Within r²SCAN, ordered Rb1.5K0.5Te [P-4m2] is found to have a formation energy of -1.21 eV per atom.

Ag<sub>2</sub>Al [No. 15] was studied in PBEsol, where its volume equals 16.1 Å³ per atom.

Within LDA, In2S2Se [I41md] is found to have a calculated band gap of 1.50 eV.

Within SevenNet-0 (machine-learned potential), Ba<sub>2</sub>O<sub>6</sub>TiZr [No. 225] is found to have a formation energy of -3.20 eV per atom.

Al<sub>4</sub>BSb<sub>5</sub> [No. 160] was studied in PET-OMAD-S (machine-learned potential), where its bulk modulus equals 55 GPa.

Within r²SCAN, CuPtSb [No. 216] is found to have a lattice constant a of 6.094 Å, a density of 11.16 g/cm³ and a mean distance to the nearest neighbour of 2.639 Å.

K4NaLi3S2Se2 [Fmm2] was studied in PBEsol, where its mean electron effective mass equals 0.29 electron masses.

Al<sub>4</sub>As<sub>4</sub>InP [No. 160] was studied in r²SCAN, where its calculated band gap equals 1.21 eV.

Au<sub>5</sub>PSi [No. 123] was studied in rMS-RPBEl (remark: doubtful: it includes the strain energy of another functional's geometry), where its formation energy equals 0.19 eV per atom.

Within MACE-MPA-0 (machine-learned potential), Al<sub>3</sub>Ni<sub>2</sub>Y [No. 191] (fixed YPd<sub>2</sub>Al<sub>3</sub> cell) is found to have a lowest optical phonon at the zone centre (negative if imaginary) of 89.25 cm⁻¹.

Si [No. 11] was studied in LDA, where its calculated band gap equals 0.20 eV. In the lab, Si (diamond structure, Fd-3m) shows a band gap of 1.12 eV.

Within optPBE-vdW, Al2PSb [P-4m2] (+1% biaxial strain in the (110) plane) is found to have a volume of 25.6 Å³ per atom.

L12 NiPt<sub>3</sub> was studied in HSE12s (remark: doubtful), where its spin polarisation near the Fermi level equals -42.25 %.

Within PBEsol, AlAs<sub>4</sub>In<sub>5</sub>P<sub>2</sub> [No. 146] is found to have a hole mass (harmonic mean over directions) of 0.088 m_e, a shear modulus (Hill average) of 29.63 GPa, a Young's modulus (Hill average) of 76.60 GPa, an elastic constant C11 of 104.5 GPa, an elastic constant C12 of 45.04 GPa and an elastic constant C13 of 33.37 GPa.

Within r2SCAN+rVV10, CoGe<sub>2</sub>Si<sub>2</sub>Ti [No. 160] is found to have a density of states within about 0.2 eV of the Fermi level of 0.316 states/eV per atom.

TiCoCuAl [Pmm2] was studied in HSE06, where its calculated band gap equals 0.00 eV.